Simulation summary

compound  symmetry  system  theory  remark  N↑ − N↓ summed over all N atoms [electrons]  N↑ − N↓ summed over all O atoms [electrons]  N↑ − N↓ summed over all Si atoms [electrons]
β-silicon nitride  P63/m, No. 176  interstitial O atom, Q = -1, S = 1/2, point group ~Cs  DD-PBE0 on HSE06 geometries  this charge is never the stable one  0.25  0.76  -0.01
orthorhombic Si2N2O (disilicon dinitride oxide)  Cmc21, No. 36  vacancy on the N sublattice paired with an O-on-N antisite defect, -1 charge state, S = 1/2, symmetry close to C1  PBEsol on HSE06 geometries  -  0.20  0.12  0.68